Computed values

Co6RuLu4Ge6 (Im-3m) / GGA-PBE / E_f -0.62 eV/atom
Sb3Al3PAs5 (P3m1) / PET-OMat-S+D3(BJ) (machine-learned potential) / E_f -0.01 eV/atom
ordered Ga0.75Al0.25N (Cm) / DFT-LDA / E_f -1.05 eV/atom
ordered YPt4Ga0.5Al0.5 (Cmmm) / GGA-PBE (remark: doubtful: it includes the strain energy of another functional's geometry) / E_f -0.91 eV/atom